Simulation summary

[r²SCAN] lanthanum nickel tin silicide (LaNiSnSi) in #63, shear strain of +3.6% between the [100] and [010] directions: nearest-neighbor distance averaged over all atoms = 2.601 Å, shortest Si–neighbor distance in the first coordination shell = 2.366 Å, longest Si bond length in the first coordination shell = 2.385 Å
[r²SCAN] RbKSc2P2O in #107, fixed RbKSc2As2O cell: nearest-neighbor distance averaged over all atoms = 2.610 Å, average nearest-neighbor distance at the 4-coordinate P site = 2.781 Å